Computed values

TaWMoRu (space group F-43m) | r2SCAN meta-GGA (remark: doubtful: it includes the strain energy of another functional's geometry) | ΔE<sub>f</sub>: -0.1 eV per atom